DFT results

| crystal | space group | system | method | result |
|---|---|---|---|---|
| Zn2Zr3O8 | C2/m | - | PBE0 | calculated smallest direct gap 5.995 eV |
| Ca3Fe2PbO9 | No. 164 | using the Ba3Fe2PbO9 cell parameters | HSE12s | calculated bandgap 0.00 eV |